Q: What does r2SCAN give for an O atom (bonded to 2 In and 1 Ga at 1.84 to 2.38 Å) in InGaZnO4 (amorphous, low density, 5.24 g/cm³) (quenched sample no. 8, free of defects) (remark: such values missed their lab check; a learned potential made the glass)?
A: The quadrupole coupling C_Q of ¹⁷O is 5.10 MHz and the field-gradient asymmetry η is 0.88.